DFT results

CF$_2$ on clean TiC(100), coverage 0.82 per nm², intact
functional: rev-vdW-DF2
shortest bond from adsorbate C to surface Ti: 2.16 Å

CH$_2$CHC adsorbed on the Si/Ti-terminated Ti$_5$Si$_3$(0001) surface
functional: rev-vdW-DF2
remark: the program warned about an electronic state
shortest bond from adsorbate C to surface Ti: 2.00 Å
shortest bond from adsorbate C to surface Si: 2.05 Å
longest C-C bond length within the adsorbate: 1.42 Å
longest C-H bond length within the adsorbate: 1.13 Å